First-principles data

crystal  space group  case  functional  remark  result
HfZrO4  Pc  C on O's site next to C on O's site, polar orthorhombic phase, Hf and Zr in alternate (001) planes, charge +4, at a 4-fold site of O, C1 symmetry, atom: one of the defect's two C, with 1 C, 2 Zr, 2 Hf and 4 O as neighbours  r²SCAN  the structure may be metastable in r2SCAN  largest principal self-force constant with all other atoms frozen 53.2 eV/Å²; self-force constant along the middle principal axis with the rest of the lattice frozen 25.1 eV/Å²; self-force constant along the softest principal axis with the rest of the lattice frozen 9.70 eV/Å²
one bromine atom introduced into the amorphous WSi$_2$ structure  -  in one cell, at the highest saddle of the easiest endless path, with nearby atoms Si 2.40, W 2.48, Si 2.50, Si 2.57, Si 2.72 Å away, without zero-point energy  r²SCAN  not checked against measurements; a site's energy may be too low, if the glass itself settled; a most stable site has a host atom moved to another place, and a lower one may have been missed; for H in metallic glasses such barriers are mostly above the measured ones; a learned potential made the glass  activation energy for diffusion 3.77 eV
Gd/F co-substituted polar orthorhombic Hf$_{0.5}$Zr$_{0.5}$O$_2$, Gd at 12.5% of the cation sublattice and F at 6.25% of the anion sublattice  -  stress-free, single Hf$_{14}$Zr$_{14}$Gd$_4$O$_{60}$F$_4$ special quasirandom structure, collective polarization reversal through the nonpolar tetragonal intermediate  GGA-PBEsol  the same calculation in r2SCAN+rVV10 missed its lab check; the tetragonal structure is distorted; real films switch at far lower fields  intrinsic coercive field for forward switching, from the steepest slope of the energy path 14.9 MV/cm; intrinsic coercive field from max. dE/dP along the path, backward switching 11.3 MV/cm
c-In$_2$O$_3$  -  Os replacing In, charge +2, spin 3/2, on the In site with 6 O at a mean 2.18 Å, about S6 symmetry, nucleus: Os with 6 O at 1.97 to 1.98 Å, part of the defect and with the most spin  DD-PBE0 on HSE06 geometries  transition-metal guests' couplings missed their lab check; much of the isotropic part may be the PAW potential's error; the PAW potential made test molecules' isotropic parts too large; the orbital term is left out, and may be large; the isotropic part lacks core polarization  ¹⁸⁹Os isotropic hyperfine coupling constant -306 MHz